Simulation summary

Task: estimate the r2SCAN+rVV10 result for a surface W atom (bonded to 10 W, and to Cl and Ta of the adsorbate; 0.1 Å above the adsorbate-free surface's top heavy atom; one of 3 alike) beside reacted TaCl5 (split into Cl4Ta (on W) and Cl (on W)) on adsorbate-free W(110) (adsorbed at a surface density of 0.88 × 10¹⁴ per cm²) (remark: other products may be lower).
Answer: shortest W–W bond length 2.74 Å, upper end of the W–W bond-length range 3.20 Å, W–Cl(ads) bond length 2.51 Å and W–Ta(ads) bond length 3.12 Å

Q: What does DD-RSH-CAM give for an Al_W center in 2H-tungsten diselenide (No. 194) (remark: this method missed its lab check on levels)?
A: The ZPL (e⁻ capture at q = 0) is 0.97 eV, the lattice reorganization energy λ (e⁻ capture, initial q = 0) is 0.06 eV, the peak photon energy emitted if electron capture by the 0 charge state is radiative is 0.91 eV and the 300 K emission peak width (FWHM) for capture of a CBM electron by the 0 charge state is 0.13 eV.

Q: What does r2SCAN on r2SCAN+rVV10 geometries give for a free-standing (111) film of 5 cation layers cut from polar orthorhombic (Pca21) Hf0.5Zr0.5O2 (polar axis c, Hf and Zr in alternate planes, with 1 × (OH⁻ added on the positive face and H⁺ added on the negative face) per 45 Å² cell) (remark: not checked against measurements; sensitive to the arrangement of H)?
A: The vacuum level step across the film (positive-polarization side minus negative-polarization side) is 0.54 eV.

Q: What does HSE06 on r2SCAN geometries give for an O atom (bonded to 3 Ga; to 4 Ga without the defect; 1.69 Å from the defect) at an O vacancy (charge +2; the missing O was bonded to 3 Ga; nearest metals Ga at 1.7 Å, Ga at 2.0 Å, Ga at 2.0 Å, Ga at 3.0 Å and Ga at 3.5 Å) in non-crystalline Ga₂O₃ (remark: such values missed their lab check; a learned potential made the glass; includes a lasting rearrangement of the glass)?
A: The electric quadrupole coupling constant C_Q of the O-17 nucleus is 5.96 MHz.

Q: What does DFT-PBEsol give for Ru-site Si at the [1-10] symmetric tilt Σ3 (111) grain boundary in CsCl-type RuAl (one solute per 0.62 nm² of boundary area) (remark: not checked against measurements)?
A: The solute segregation energy to the energetically preferred site from a substitutional site in bulk RuAl (negative if bound) is -1.41 eV.

Q: What does rev-vdW-DF2 give for the reaction BF* + H* → HF* + B* on Mo(321) (remark: this method missed its lab check; only an estimate, as no saddle converged)?
A: The activation barrier from reactants adsorbed at infinite separation is 1.68 eV.

Task: estimate the DFT (r2SCAN) result for an O atom (bonded to 2 In and 1 Ga at 1.85 to 2.45 Å) in amorphous multicomponent oxide with In, Ga and Zn cations in a mole ratio of 3:1:2 (undefected host, quenched structure no. 2) (remark: such values missed their lab check; a learned potential made the glass).
Answer: electric quadrupole coupling constant C_Q of the O-17 nucleus -3.13 MHz and quadrupole asymmetry parameter η 0.58

Q: What does r2SCAN + one-dimensional multiphonon theory with HSE06 coupling give for an Al_Si center in β-silicon nitride (total spin moment of 1 μB in the 0 charge state and 0 μB in the -1 charge state) (remark: from an extrapolated curve; near or past the s-wave limit, so it only shows fast capture; such values missed their lab check badly, and real capture can be far faster)?
A: The direct nonradiative multiphonon hole capture cross section at T = 300 K, initial charge state -1 is 7e-14 cm².

Task: estimate the r2SCAN on r2SCAN+rVV10 geometries result for a t-ZrO₂ (110) slab in vacuum (P42/nmc, 6 cation layers) (top and bottom surfaces each with 2 H₂O added per 26 Å², Miller indices of the 3.6 × 3.6 × 5.2 Å cell) (remark: the same calculation in r2SCAN+rVV10 missed its lab check).
Answer: surface energy σ (mean of both faces, relative to the crystal and free H2O at 0 K) -0.26 J/m² and binding energy per adsorbed H₂O relative to the pristine film (negative for favorable binding) -1.758 eV

Task: estimate the ωB97M-V//ωB97X-D3(BJ) result for the gas-phase dissociation ScH(OMe)2⁻ → ScH(OMe) + OCH3⁻ (remark: not checked against measurements).
Answer: D(0 K) 3.83 eV

Q: What does r2SCAN+rVV10 give for a Ge dangling bond (backed by three Si) near the interface of SiO2 on relaxed Si0.75Ge0.25(001) (0.5 Å into the Si0.75Ge0.25 from interface 2, total charge 0, reaction: Ge• + H2 → Ge-H + H) (remark: one path at one site in one model; the released atom ends up bonded, not free; the same calculation in HSE06 missed its lab check)?
A: The energy at the top of the minimum-energy path relative to the unreacted neutral dangling bond and isolated H₂ is 0.87 eV, the energy of the final state with respect to the neutral dangling bond plus free H₂ is -0.01 eV and the ΔE_rxn (separated reactants → separated products) is 1.31 eV.

Task: estimate the LAK on r2SCAN geometries result for an In atom (bonded to 5 O; to 6 O without the defect; 2.69 Å from the defect) at an O vacancy (charge 0; the missing O was bonded to 2 In and 1 Zn; nearest metals In at 2.0 Å, Zn at 2.1 Å, In at 2.6 Å, In at 2.7 Å and Ga at 3.4 Å) in amorphous multicomponent oxide with In, Ga and Zn cations in a mole ratio of 3:1:1 (remark: such values missed their lab check, which had only other elements; a learned potential made the glass; it may ionize in a larger cell).
Answer: nuclear quadrupole interaction constant C_Q(¹¹⁵In) 160 MHz

Q: What does DFT (r2SCAN) give for an O atom (bonded to 1 In and 2 Ga; 3.19 Å from the defect) at an O vacancy holding one H (charge +1; as H on metal; the missing O was bonded to 1 Ga and 3 Zn; nearest metals Ga at 1.7 Å, Zn at 2.0 Å, Zn at 2.3 Å, Zn at 2.6 Å and Ga at 3.8 Å) in amorphous InGaZnO4 of low density (4.75 g/cm³) (remark: such values missed their lab check; a learned potential made the glass)?
A: The electric quadrupole coupling constant C_Q of the O-17 nucleus is 4.19 MHz and the quadrupole asymmetry parameter η is 0.30.

Task: estimate the ωB97M-V/SMD//B3LYP-D4 result for the aqueous cleavage of the Si-Si bond of Si(OH)-Si across the dimer of a nine-atom cage cut from Si(100) and capped with H (a cluster model of silicon) by F⁻ (3 additional explicit H₂O, etchant at 1 mol L⁻¹, associative reaction path) (remark: this method missed its lab check; the change with temperature is unreliable).
Answer: activation free energy at 80 °C (largest rise from the reactants or any earlier minimum) 83.9 kJ/mol and common logarithm of the transition-state theory (TST) rate per bond per second in 1 molar etchant at 80 °C 0.5

Task: estimate the ωB97X-D3(BJ) result for the reactant-side complex (gas-phase protolysis, ZrCl₄ + N₂H₄ → Zr(NH₂NH)Cl₃ + HCl) (spin-zero state).
Answer: ΔS(298 K, 1 bar) relative to separated reactants -162.4 J/(mol K) and overall charge on the first reactant's atoms by Hirshfeld (stockholder) partitioning -0.42 e

Q: What does hybrid DFT (HSE06) give for oxygen vacancy near the a-Al₂O₃/a-InGaZnO₄ interface (layer: amorphous InGaZnO₄, distance from interface 2: 6.6 Å, bonded atoms: 2 Ga + 1 In + 1 Zn) (remark: one site in one model)?
A: The net spin moment of the cell at charge +2 is 0.00 μB and the closest Ga···Zn approach across the vacancy at charge state +2 is 3.01 Å.

Task: estimate the r2SCAN + Boltzmann transport with a constant mean free path result for Y3InC (Pm-3m) (r2SCAN structure) (remark: not checked against measurements; its Fermi surface is small, so slight doping could change this greatly).
Answer: transverse orbital magnetoresistance Δρ/ρ at Bλ = 100 T nm (averaged over three axes) 7.0 %, transverse orbital magnetoresistance Δρ/ρ at Bλ = 1000 T nm (averaged over three axes) 230 %, longitudinal orbital MR (three-axis average, field × mean free path = 100 T nm) 1.5 % and longitudinal orbital MR (three-axis average, field × mean free path = 1000 T nm) 12 %

Task: estimate the HSE06 ΔSCF result for a Si atom (bonded to 4 O at 1.57 to 1.66 Å; bonded to the added O; 3.2 Å into the amorphous SiO2 from the interface) at a Si dangling bond (backed by three O) with added O (charge -1; 3.0 Å into the amorphous SiO2 from the interface) in a stack of SiO₂/Si(001) stack (remark: atoms' shifts narrowly missed their lab check; one small model of the interface; a bond of the stack has broken; the frozen core made Si's shifts 12% too large in test molecules).
Answer: EB(Si 2p, with defect) − EB(Si 2p, same atom without defect) -0.81 eV

Task: estimate the HSE06-D3(BJ) on r2SCAN+rVV10 geometries result for one Ar atom on free-standing monolayer h-BN with a four-atom hole (one N and its three neighbours) whose 6 rim atoms each carry one H (at the transition state for permeation).
Answer: computed band gap at Γ for a periodic sheet of 74 atoms 5.51 eV

Task: estimate the B3LYP-D4/C-PCM result for neutral In–O bond hydrolysis in In(OH)F(H₂O)–OIn(OH)₂(H₂O) (In₂O₃ cluster model) in water (hydrolysis in pure H₂O, 3 explicit waters in addition to the reactants) (remark: this method missed its lab check; the metal has fewer neighbors than in many solids, so may react far more easily than its film; the metal may hold too few waters; ωB97M-V's barriers on metals are below measured ones; forms with a further bridge, which can be much lower, were left out).
Answer: ΔG at 25 °C from the lower to the upper of the two points defining the ωB97M-V barrier 44.0 kJ/mol

Q: What does harmonic transition-state theory on r2SCAN+rVV10//rev-vdW-DF2 give for *COOH → *CO₂ + *H on the Al/Sc-terminated Al₃Sc(111) facet (remark: the same calculation in rev-vdW-DF2 missed its lab check on barriers)?
A: The log10 of the forward rate constant in s⁻¹ at 200 °C is 6.1, the log10 of the forward rate constant in s⁻¹ at 300 °C is 7.4, the log10 of the forward rate constant in s⁻¹ at 400 °C is 8.3 and the log10 of the reverse rate coefficient in s⁻¹ per surface site at 300 °C, for unit coverages of the reacting species is -0.6.

Task: estimate the DFT (LDA) result for Al-doped rutile TiO₂ with 1 Al replacing Ti and 1 interstitial H per 8 formula units (fully strained single-domain (110) epilayer on MoO₂, lowest-energy configuration sampled, SG P1, axes as in ideal rutile, a ≤ b, at 0 K and constant strain) (remark: the same calculation in r2SCAN+rVV10 missed its lab check; undoped rutile TiO2 comes out much too soft).
Answer: ⟨εs⟩ 53.8, static out-of-plane permittivity 48.6, static dielectric constant ε0 in the a direction 40.4, static dielectric constant along b 42.5 and static dielectric constant along c 78.3

Task: estimate the scalar-relativistic r2SCAN result for the Tc + Pb system (two neutral atoms in free space) (pair potential normalized to the Coulomb repulsion of the bare nuclei, lowest electronic state obtained) (remark: not checked against measurements; r2SCAN's free Tc atom has a configuration that isn't the lowest in CCSD(T); lacks spin-orbit coupling, which matters here).
Answer: screening function at an interatomic distance of 1.1 Å 0.00416, screening function at an interatomic distance of 1.2 Å 0.00300, screening function at an interatomic distance of 1.3 Å 0.00216, screening function at an interatomic distance of 1.4 Å 0.00155, screening function at an interatomic distance of 1.5 Å 0.00111 and screening function at an interatomic distance of 1.6 Å 0.000764

Task: estimate the ωB97M-V//r2SCAN+rVV10 result for the reaction O-GaMe2* + H2O + H2O → O-GaMe(OH)* + CH4 + H2O (co-reactant's ligand exchange; following O-H* + GaMe3 → O-GaMe2* + CH4; the grafted Ga is bonded to one O and one OH of the surface) on α-cristobalite SiO2(101) with 4.9 single silanols per nm² (1.63 nm² cell) (remark: not checked against measurements).
Answer: coadsorption energy of the two molecules prior to reaction (negative when bound) -1.45 eV, energy of reaction between isolated reactants and isolated products -1.07 eV, reaction energy ΔE, separated reactants → adsorbed products (before desorption) -2.05 eV and total desorption energy of the two gaseous products 0.98 eV

Q: What does one-shot HSE06 on r2SCAN+rVV10 orbitals and geometries give for a free-standing (100) slab of polar orthorhombic (Pca21) HfO₂ with 6 cation layers (polar axis c, 1×2 cell, bare, doped with 1 Si for Hf per 51 Å² cell, dopants in the second cation layer) (remark: the same calculation in r2SCAN+rVV10 missed its lab check; the doped film is only metastable; includes the doped film's leaving its phase with the dopants in the middle)?
A: The E_seg (vs. middle of the slab, negative = favorable) is 0.010 eV per Si.

Q: What does B2GP-PLYP-D3(BJ)//ωB97X-D3(BJ) give for the gas-phase dissociative electron attachment e⁻ + SiHMeCl → SiHCl⁻ + CH3 (remark: not checked against measurements)?
A: The thermodynamic threshold energy at 0 K is 1.35 eV.

Task: estimate the r2SCAN+rVV10 result for lone Pb atom on a substrate-free pristine 1H-WSe₂ single layer (adsorption site, 81-atom periodic sheet).
Answer: HOMO energy referenced to vacuum at the atom-bearing face -4.32 eV and E_LUMO − E_vac (atom side) -3.58 eV

Q: What does transition-state theory on rev-vdW-DF2//r2SCAN+rVV10 give for the reaction O-H* + HfCp(OMe)3 → O-Hf(C5H5)(OMe)2* + MeOH (HfCp(OMe)3 = (cyclopentadienyl)trimethoxohafnium) on OH-terminated amorphous Al₂O₃ (7.2 OH nm⁻²) (in-plane cell area 1.11 nm², pressure of the gas 10 Pa) (remark: this method missed its lab check on sticking probabilities; a lower path may exist; one patch of a glass that a learned potential made; the slab has a lower form)?
A: The Arrhenius activation energy referenced to the adsorbed state at 250 °C is 0.08 eV, the log k (base 10, k in s⁻¹) for the surface reaction from the adsorbed state at 250 °C is 10.9, the log10 of the rate constant of the reverse reaction in s⁻¹ at 250 °C is 11.8 and the log10 of the fraction of impinging molecules that react at 250 °C is 0.0.

Q: What does r2SCAN+rVV10 give for MeCHO adsorbed on Si0.5Ge0.5(100)-(2×1), with one H on each dimer atom (coverage 0.82 per nm², reacted: C2H5O (with H from the surface, on Si)) (remark: not checked against measurements; one random arrangement of the alloy; other products may be lower)?
A: The ΔE_ads, reactive, from the gas phase (exothermic < 0) is -1.87 eV.

Q: What does scalar-relativistic MP2 give for the Tc + La system (two neutral atoms in free space) (pair energy minus the sum of the isolated-atom energies, lowest state found) (remark: not checked against measurements; less sure, as one determinant describes the pair poorly)?
A: The interaction energy ΔE_int at 0.8 Å is 650.4 eV.

Task: estimate the ωB97M-V//ωB97X-D3(BJ) result for gaseous SeH(OiPr) (name: hydrido(isopropoxo)selenium).
Answer: Se 4p contribution to the orbital from which the electron is removed in vertical ionisation 89 %, O 2p contribution to the orbital from which the electron is removed in vertical ionisation 7 % and hole-orbital RMS radius (vertical ionisation) 1.5 Å

Task: estimate the DFT (r2SCAN) result for chlorine incorporated in place of oxygen in an amorphous oxide of In, Ga and Zn in the atomic ratio 1:4:1 (O site, originally CN = 3 with r(O–Ga) = 1.88, 1.89, 2.00 Å) (remark: a learned potential made the glass; not checked against measurements; one site in one model; may include the glass's own relaxation; the ion has left its site, so it's more like an interstitial near a neutral vacancy; includes a lasting rearrangement of the glass).
Answer: (1+/1-) thermodynamic transition level below the conduction band edge -0.34 eV